With LC-ωPBE-D3(BJ)/SMD//B3LYP-D4, we obtain for Si-O bond scission in Si(CH3)(OH)2-OSi(OH)3 (low-k SiCOH cluster model) by aqueous HF2⁻ in the presence of NH4⁺ (with 3 extra water molecules treated explicitly, 1 mol L⁻¹ preassembled etchant, via an associative pathway) (remark: this method missed its lab check) a Gibbs energy of the third intermediate relative to the separated reactants (adduct, 25 °C) of 53.5 kJ/mol and a Gibbs energy of the product complex relative to the separated reactants (25 °C) of 14.5 kJ/mol. Calculations on a complex of H at an interstitial site and Al replacing Hf in HfO2 (Pca2_1) (charge -1, spin 1/2, about C1 symmetry, nucleus: Hf with 7 O at 2.04 to 2.26 Å, 3.22 Å from the atom with the most spin) with DD-PBE0 on HSE06 geometries (remark: hardly checked against measurements for such a metal; this charge is never the stable one; the electron may be partly the host's own; the orbital term is left out, and may be large; the isotropic part lacks core polarization) yield an isotropic ¹⁷⁷Hf hyperfine coupling a of 1.81 MHz and an axial ¹⁷⁷Hf hyperfine coupling b (A∥ = a + 2b) of 8.24 MHz. Calculations on Re replacing Li in ferroelectric NbLiO3 with r2SCAN yield a distance from the Re atom to its nearest neighbour, O (charge +6) of 1.80 Å, a displacement of the Re atom from the lattice site (charge +6) of 0.12 Å, a distance from the Re atom to its nearest neighbour, O (charge +5) of 1.79 Å, a displacement of the Re atom from the lattice site (charge +5) of 0.12 Å, a distance from the Re atom to its nearest neighbour, O (charge +4) of 1.88 Å and a displacement of the Re atom from the lattice site (charge +4) of 0.14 Å. With HSE06, we obtain for the oxygen vacancy (V_O) with adjacent aluminum-for-hafnium substitution (2 Al for 2 Hf) near the interface of amorphous InGaZnO4 with amorphous HfO2 (5.7 angstroms inside the HfO2 (amorphous) from interface 1) (remark: one site in one model; a metastable level; the defect moves or rebonds away from this site; includes a wider rearrangement of the stack; this method missed its lab check) a transition level above valence band of amorphous InGaZnO4 (+2/+1) of 2.24 eV. With RPBE//rev-vdW-DF2, we obtain for the reaction Al(N(CH3)2)2(dmap)* → Al(N(CH3)2)(dmap)* + N(CH3)2* on Al-terminated NiAl(100) (dmap: 1-dimethylamino-2-propoxide) (remark: this method puts whole depositions too far uphill) a reaction energy (each species adsorbed separately) of -0.56 eV. Calculations on an interstitial Pt solute atom in hydrogen-containing amorphous silicon nitride (SiN:H, 20% H) (q = 0, cell-to-cell mean) with r2SCAN (remark: the glass is a bond-switching model) yield a Bader charge of Pt (at the transition state of migration) of -0.24 e, a net spin moment (at the transition state of migration) of 0.0 μB, a distance from Pt to its nearest atom (at the transition state of migration) of 1.88 Å and a strain energy of the glass (at the transition state of migration) of 1.58 eV. Calculations on an In atom (bonded to 6 O; 3.36 Å from the defect) at an O vacancy holding two H (charge 0; as two H on metals; the missing O was bonded to 1 In and 2 Zn; nearest metals Zn at 2.0 Å, In at 2.0 Å, Zn at 2.3 Å, In at 3.2 Å and Ga at 3.5 Å) in amorphous In-Ga-Zn oxide (In:Ga:Zn = 3:1:2) with r2SCAN (remark: not checked against measurements; a learned potential made the glass; with the core hole its sign may differ) yield an initial-state In 1s binding-energy shift (relative to its element's mean in the defect-free film) of 0.19 eV and an initial-state In 1s binding-energy shift (relative to the same atom without the defect) of -0.03 eV. With HSE06 on r²SCAN geometries, we obtain for an O atom (bonded to 2 In and 2 Ga; 2.65 Å from the defect) at interstitial H (charge +1; as a hydroxyl; nearest metals In at 2.5 Å, Ga at 2.5 Å, Ga at 2.7 Å, Ga at 3.1 Å and Ga at 3.1 Å) in amorphous In-Ga-O with In:Ga = 1:1 (remark: such values missed their lab check; a learned potential made the glass; includes a lasting rearrangement of the glass; the sign means little, as η is near 1) a quadrupole coupling C_Q of ¹⁷O of -2.99 MHz. With HISS, we obtain for C replacing O in monoclinic ZrO2 (P2_1/c) (oxygen site having 3 zirconium neighbours, mean distance 2.09 Å, excess of spin-up over spin-down worth 2 μB at charge +2 and 1 μB at charge +1, charge +1 relaxed to a metastable form) (remark: one charge is never the lowest (negative U); the spin is unsure; such values missed their lab check) an emission width at 0 K (electron capture at charge +2) of 0.56 eV. With LAK on r²SCAN geometries, we obtain for a Ga atom (bonded to 5 O; 3.85 Å from the defect) at interstitial H (charge -1; as H on metal; nearest metals Ga at 1.5 Å, Ga at 3.0 Å, Ga at 3.0 Å, Ga at 3.2 Å and Ga at 3.3 Å) in amorphous In-Ga-O with In:Ga = 1:5 (remark: such values missed their lab check; a learned potential made the glass; usually not the lowest form at this charge) a quadrupole coupling C_Q of ⁷¹Ga of -16.3 MHz. With RPBE, we obtain for O diffusion along the Σ3(111)[1-10] symmetric tilt GB in bcc Mo (remark: the same calculation in r2SCAN missed its lab check) an activation energy including any defect formation (along [1-10]) of 1.45 eV and an activation energy including any defect formation (along [11-2]) of 1.45 eV. Calculations on a gain peak (mostly the O-H stretch of hydrogen-bonded OH bonded to two Al; the higher in wavenumber of 2 such) in the infrared difference spectrum (after less before, reacting groups only, field normal to the surface, 20 cm-1 line width) of the step O-SiMe3* + AlMe3 → O-AlMe2* + SiMe4 (earlier: SiMe3(NMe2) binds at O-H and loses NMe2 as HNMe2) on (0001)-oriented α-Al2O3 with a hydroxylated surface (15.3 bridging OH sites/nm²) (1.4 nm² per periodic cell) with r²SCAN+rVV10 (remark: not checked against measurements; the product may have lower forms) yield an infrared intensity gained (per cell, as that of one line of the same height) of 71 km/mol. Calculations on N on O's site in cubic Sc2O3 (Ia-3) (net spin 2 μB at charge +3 and 1 μB at charge +2) with HSE06 (remark: one charge is never the lowest (negative U); such values missed their lab check) yield a relaxation energy (charge +3, from the geometry of charge +2) of 1.31 eV, a Huang Rhys factor (charge +3, from the geometry of charge +2) of 23, an effective phonon energy (charge +3, along the +3/+2 configuration coordinate) of 52 meV, a relaxation energy (charge +2, from the geometry of charge +3) of 1.36 eV, a Huang Rhys factor (charge +2, from the geometry of charge +3) of 24 and an effective phonon energy (charge +2, along the +3/+2 configuration coordinate) of 51 meV. With r2SCAN, we obtain for a Zn atom (bonded to 4 O; 3.93 Å from the defect) at interstitial H (charge -1; as a hydroxyl; nearest metals In at 2.7 Å, Zn at 2.7 Å, Zn at 2.7 Å, Ga at 2.9 Å and Zn at 3.0 Å) in amorphous indium gallium zinc oxide with an atomic ratio of In:Ga:Zn = 2:1:2 (remark: such values missed their lab check; a learned potential made the glass; metals trap two of the electrons, and in HSE06 such forms are almost never as stable as charge +1; includes a lasting rearrangement of the glass) a quadrupole coupling C_Q of ⁶⁷Zn of -25.9 MHz and a field-gradient asymmetry η of 0.54. Calculations on the reaction Hf(CH3O)(MeCp)(CH3)* → Hf(CH3O)(CH3)* + (MeCp)* on Si-terminated HfSi(210) (axes b < c < a) with harmonic transition-state theory on rev-vdW-DF2 (remark: this method missed its lab check on barriers; the barrier may be too low, as DFT didn't follow the whole path; a much lower path may exist) yield a log10 of the forward rate constant in s⁻¹ (200 °C) of -6.0, a log10 of the forward rate constant in s⁻¹ (300 °C) of -2.6, a log10 of the forward rate constant in s⁻¹ (400 °C) of -0.2 and a log10 of the backward rate constant in s⁻¹ (300 °C, per site at unit coverages) of 5.6. With RPBE//r²SCAN+rVV10, we obtain for the reaction Co(C5H5)(CO)* → Co(C5H5)* + CO* (further dissociation; following CoCp(CO)2 → Co(C5H5)(CO)* + CO*; the grafted Co is bonded to four Co of the surface) on clean Co(0001) (in-plane supercell area 0.84 nm²) (remark: not checked against measurements) an activation barrier of 0.21 eV and a reverse barrier (from an intermediate) of 0.34 eV. With PW6B95-D3(BJ)//ωB97X-D3(BJ), we obtain for an intermediate in the gas-phase ligand-exchange reaction TiF4 + SnCl4 → TiClF3 + SnCl3F (spin singlet, original and newly formed bonds coexisting) (remark: not checked against measurements) an enthalpy at 298 K relative to the separated reactants of 27.5 kJ/mol. With r²SCAN ΔSCF on r²SCAN+rVV10 geometries, we obtain for an F atom (bonded to W, and to Al of the surface; accepting an H bond from N) of intact adsorbed WF6 on AlN(10-10), with one OH on each top Al and one H on each top N (coverage 1.08 per nm²) (remark: its lab check passed, but had no case like this; the surface is metastable, as it has a lower form; partly dissociated, with a bond stretched by over 18%; at best metastable, as a reacted form is lower; a bond of the surface opens) a core-level F 1s binding energy (from the vacuum level of the adsorbate-free surface, calibrated to one measured line) of 690.93 eV. Calculations on the reaction YH2* + F* + SiH4(g) → YH3* + SiH3F(g) at a top Y atom (originally bonded to 3 O and 3 F) on F-covered bixbyite Y2O3(111) with 3.1 F atoms per nm² (1.94 nm² slab cell) with ωB97M-V//r²SCAN+rVV10 (remark: not checked against measurements) yield a reaction energy of the ligand's uptake of 1.28 eV. Calculations on a shorted metal-ferroelectric-metal structure of Pca2_1 Hf0.5Zr0.5O2(001) with Ti-terminated TiN(111) as top and bottom electrodes (8 cation planes thick, ordered alloy, rock-salt TiN strained to fit the film, abrupt single-domain model, polarization counted from cubic fluorite, with Sc in place of all the outermost cations and 1/2 O removed for each outermost cation at its top interface, polarized toward the top interface) with RPBE on r²SCAN+rVV10 geometries (remark: not checked against measurements; electrons in the film probably pin an interface's barrier; the film became distorted at an interface; the reference film became distorted at an interface) yield a shift of the top interface's electron barrier from the stoichiometric interface's of 0.01 eV. Calculations on the reaction OH(surface) + HBr(g) → Br(surface) + H2O(g) on reconstructed SrO-terminated tetragonal SrTiO3(001) after hydroxylation, with bridging OH on two Sr and lattice OH, in which 3.3 OH per nm² have been replaced by Br (1.21 nm² slab cell) with HSE06//r²SCAN+rVV10 (remark: not checked against measurements) yield a mean reaction energy (from zero up to this coverage) of -1.07 eV and a mean reaction energy (from 1.7 per nm² up to this coverage) of -0.92 eV. With rev-vdW-DF2, we obtain for subsurface oxygen occupying an interstitial position in Si-terminated IrSi(011) (lattice parameters b < a < c, adsorbed O at 10.2 atoms/nm² (8 per cell), the weakest-bound one placed in its lowest-energy site up to 2.15 Å deep, others left on the surface) (remark: the layer reconstructs the surface, and other reconstructions may be lower; a whole plane shifted sideways, so it may depend on the slab's size) a vibrational frequency of O in the fixed host (lowest of three modes) of 329 cm⁻¹, a vibrational frequency of O in the fixed host (middle of three modes) of 597 cm⁻¹ and a vibrational frequency of O in the fixed host (highest of three modes) of 736 cm⁻¹. Calculations on an N atom (in a molecule with no bond to the surface; bonded to 2 C and Si; accepting an H bond from O; one of 2 alike) of intact adsorbed SiH2(NMe2)2 on α-cristobalite SiO2(101) with 4.9 single silanols per nm² (coverage 0.61 per nm²) with PBEsol ΔSCF on r²SCAN+rVV10 geometries (remark: not checked against measurements) yield a core-level N 1s binding-energy shift (relative to N bonded to 2 C and Si in gaseous SiH2(NMe2)2) of 0.67 eV. Calculations on Mg at the Σ27 (115)[1-10] symmetric tilt grain boundary in fcc Cu (most stable site, one solute atom per 1.00 nm²) with r2SCAN yield a shortest Mg-Cu distance from the solute of 2.58 Å, a Bader charge of the Mg solute of 1.59 e and a Voronoi volume of the Mg solute of 13.6 Å³. With RPBE, we obtain for diffusion of the pair of substitutional Cu and a vacancy on Ni sites along the (110) twin boundary in MnP-type NiSi (remark: not checked against measurements) a segregation energy from the same defect in bulk NiSi (negative if bound) of -0.61 eV. Calculations on Re replacing Cd in zinc-blende CdTe (F-43m) (net magnetization 4 μB (q = +1), 5 μB (q = 0), metastable geometry for q = +1) with HSE06 + one-dimensional multiphonon theory (remark: from an extrapolated curve; such values missed their lab check badly, and real capture can be far faster) yield a direct multiphonon capture cross-section at 300 K (hole capture at charge 0) of 1.3e-15 cm², a direct multiphonon capture cross-section at 150 K (hole capture at charge 0) of 9.2e-17 cm², a direct multiphonon capture cross-section at 450 K (hole capture at charge 0) of 3.2e-15 cm², a direct multiphonon capture coefficient at 300 K (hole capture at charge 0) of 1.7e-08 cm³/s and an activation energy of the capture cross-section near 300 K (hole capture at charge 0) of 0.07 eV. Calculations on gaseous MoO(OH) (name: hydroxooxomolybdenum) with G0W0@ωB97X-D3(BJ)//ωB97X-D3(BJ) (remark: not checked against measurements) yield a binding energy of occupied level 1 (counted from the highest, with levels of like energy grouped) of 8.1 eV, a binding energy of occupied level 2 (counted from the highest, with levels of like energy grouped) of 9.5 eV, a binding energy of occupied level 3 (counted from the highest, with levels of like energy grouped) of 12.1 eV, a binding energy of occupied level 4 (counted from the highest, with levels of like energy grouped) of 12.3 eV, a binding energy of occupied level 5 (counted from the highest, with levels of like energy grouped) of 12.4 eV and a binding energy of occupied level 6 (counted from the highest, with levels of like energy grouped) of 12.8 eV. Calculations on one H2O molecule in glassy Nb2O5 (site of lowest insertion energy in one supercell, nearest atom of the unperturbed glass 1.66 Å from its center, tightest contact H–O 1.54 Å) with r²SCAN+rVV10 (remark: not checked against measurements; a learned potential made the glass; bonds of the glass change; for the intact gas, which may also react with the glass; counted from a lower form of the glass) yield a solution energy (from the free gas, negative if bound) of -1.14 eV and a zero-point correction to the solution energy of 0.11 eV. With HSE06+D3(BJ), we obtain for an S vacancy with added 2 H near the interface of amorphous HfO2 on monolayer MoS2 (1.5 Å into the monolayer MoS2 from interface 1) (remark: one site in one model; not checked against measurements) a binding energy (positive if bound) relative to 2 free H atoms (charge -2 before and after) of 4.78 eV. With HSE06, we obtain for interstitial N in bixbyite In2O3 (Ia-3) (charge +2, spin 1/2, about C1 symmetry, nucleus: In with 5 O at 2.11 to 2.16 Å, 3.28 Å from the atom with the most spin) (remark: the isotropic part lacks core polarization) a principal ¹¹⁵In hyperfine value (smallest in size) of 37.2 MHz, a principal ¹¹⁵In hyperfine value (middle in size) of 37.5 MHz and a principal ¹¹⁵In hyperfine value (largest in size) of 45.1 MHz. Calculations on interstitial Cl in amorphous In-Zn oxide (In:Zn = 1:1) (mean over sites) with DD-PBE0 + transition-state theory with r²SCAN prefactors (remark: a learned potential made the glass; not checked against measurements; a lower hop is often missed; one hop doesn't show how mobile it is) yield a log10 of the lowest-barrier hop's rate per second (charge -1, Cl moves to another place, at 100 °C) of -4.2, a log10 of the lowest-barrier hop's rate per second (charge -1, Cl moves to another place, at 250 °C) of 0.6 and a log10 of the lowest-barrier hop's rate per second (charge -1, Cl moves to another place, at 400 °C) of 3.3. Calculations on the (0 1 -1 11) face of Ti (P6_3/mmc) (off-cut from (0001), not reconstructed) with RPBE on rescaled PBEsol geometries (remark: not checked against measurements) yield a surface energy of 1.89 J/m2.